DFT-r2SCAN gives polar orthorhombic (Pca21) ZrO2 with La on 6.25% of the cation sites and Nb on 6.25% of the cation sites (stress-free, one quasi-random Zr28La2Nb2O64 cell, uniform polarization reversal with the polar and spacer layers swapping roles) (remark: not checked against measurements) a barrier height for polarization switching of 23.9 meV per formula unit, a reaction energy of polarization switching, E$_{final}$ − E$_{initial}$, without dopant rearrangement of -2.8 meV per formula unit and a ½ΔP on switching, c-axis component of 49.2 μC cm⁻².
DFT-r2SCAN gives polar orthorhombic (Pca21) HfO2 with La on 3.12% of the cation sites, Al on 3.12% of the cation sites and compensating vacancies on 1.56% of the O sites (stress-free, one quasi-random Hf30LaAlO63 cell, uniform polarization reversal through the tetragonal structure) (remark: not checked against measurements; the tetragonal structure is distorted) a barrier height for polarization switching of 50.5 meV per formula unit, a reaction energy of polarization switching, E$_{final}$ − E$_{initial}$, without dopant rearrangement of 22.6 meV per formula unit and a ½ΔP on switching, c-axis component of 46.7 μC cm⁻².
DFT-PBEsol gives polar Pca2₁ ZrO$_{2}$ with cation-site fractions of 12.5% In and 12.5% Nb (stress-free, one quasi-random Zr24In4Nb4O64 cell, lowest unconstrained path found for polarization reversal in 32 formula units) (remark: not checked against measurements) a barrier height for polarization switching of 25.6 meV per formula unit.
r²SCAN+rVV10 gives o-HfO$_{2}$ (Pca2₁, polar) ((011) film at +3% biaxial strain, uniform polarization reversal through the tetragonal structure) (remark: not checked against measurements; the tetragonal structure is distorted) a barrier height for polarization switching of 61.4 meV per formula unit, a ½ΔP on switching, c-axis component of 43.8 μC cm⁻² and an out-of-plane spontaneous polarization of 30.0 μC cm⁻².